Compound	Symmetry	Functional	Remark	Heat of formation [eV atom⁻¹]
BiSbS₃	C2/m	PBE+D3(BJ)	-	-0.4
SnSi₃CGe₃	R3m	GGA-PBE	-	0.3
Sc₆BiSb	P6̄m2	SevenNet-l3i5 (machine-learned potential)	-	-0.4
D023 MnPd₃	-	GGA-PBE	-	-0.2
Pt₂Co₃Ni₃	P4mm	GGA-PBEsol	-	-0.1
WMoS₂Se₂	P6̄m2	LDA	doubtful: it includes the strain energy of another functional's geometry	-0.9
KNaHI	P4mm	SevenNet-l3i5+D3(BJ) (machine-learned potential)	-	-0.8
AuPd3Sn4	C2/m	PET-OMat-S (machine-learned potential)	-	-0.4
Fe5Co3Pd2	P4/mmm	PET-OMat-S (machine-learned potential)	-	0.0
GaB₅N₃As₃	P6̄m2	PET-OMat-S (machine-learned potential)	doubtful: it includes the strain energy of another functional's geometry	0.6
MgZnO2	P3m1	LDA	-	-2.5
Fe3GaC	Pm-3m	LDA	doubtful: it includes the strain energy of another functional's geometry	-0.2
TiSi₂O₆	C222	LDA	doubtful: it includes the strain energy of another functional's geometry	-3.1
Al₃B₅N₈	Amm2	rev-vdW-DF2	-	-1.0
Zr3W3C5	Cm	MACE-MPA-0 (machine-learned potential)	-	-0.5
Ag₂BaMgP₂O₈	P3̄m1	SevenNet-0+D3(BJ) (machine-learned potential)	-	-2.2